Calculated properties

TaSi2 (P3212), Mn substituting for Ta, 1 in 9 by r²SCAN+rVV10 → substitution energy E_sub 1.65 eV
Cd4ZnS3Se2 (Cm) by optB88-vdW → calculated E_gap 0.71 eV
HfTa4Nb5 (P4/mmm), (101) surface, 6.4 Å film by rev-vdW-DF2 (remark: doubtful: it includes the strain energy of another functional's geometry) → surface energy γ 2.65 J m-2
hexagonal Zn6HfY (P-6m2) by PET-OMat-S (machine-learned potential) → V/N 17.4 Å3/atom
tetragonal AlW2V3 (P4/mmm), (110) surface, d_slab = 8.8 Å by r²SCAN+D3(BJ) → electronic density of states near the Fermi level (within about 0.2 eV) 0.873 states/eV per atom
trigonal AlCo2Ge2 (P-3m1) by DFT-LDA → electronic density of states near the Fermi level (within about 0.4 eV) 0.425 states/eV per atom
triclinic Mo4SSe5Te2 (P1), neutral missing Se atom (site 5 of 5), pure-element reservoirs, 24-atom supercell by PET-OMat-S (machine-learned potential) (remark: doubtful: it includes the strain energy of another functional's geometry) → formation energy 2.97 eV
tetragonal MoTi2 (I4/mmm), (001) surface, d_slab = 4.7 Å by EAM (force field) → surface energy γ 1.44 J m-2
BaCu2O2 (I41/amd), Sr substituting for Ba, 1 in 6 by r²SCAN0 → calculated widest gap in the density of states around EF 3.602 eV, calculated HOMO-LUMO energy gap ΔEHL 3.602 eV
In2GaP2As (Pm), neutral P vacancy (site 4 of 4), 24-atom cell, from the pure elements by r2SCAN meta-GGA → formation energy 2.92 eV
trigonal Cu2Pt7 (P-31m) by PET-OMAD-S (machine-learned potential) → V/N 14.3 Å3/atom
KAuCl4 (P21/c), (001) surface, 18.1 Å film by r2SCAN meta-GGA → calculated E_gap 1.72 eV
hexagonal CuZr6As2 (P-62m), (10-10) surface, d_slab = 19.2 Å by r²SCAN+SOC → electronic density of states near the Fermi level (within about 0.2 eV) 0.893 states/eV per atom
tetragonal Ga2CuSc2 (P4/mbm) by HSE06 hybrid DFT → electronic density of states near the Fermi level (within about 0.2 eV) 0.483 states/eV per atom
Pt2SnO6, neutral missing Pt atom in a sheet, 27 atoms/cell by DFT-LDA (remark: doubtful) → ionization energy 7.80 eV
monoclinic SiGe (P2_1/m), (010) surface, 5.9-Å-thick slab passivated with hydrogen by HSE06 hybrid DFT → ionization energy 5.05 eV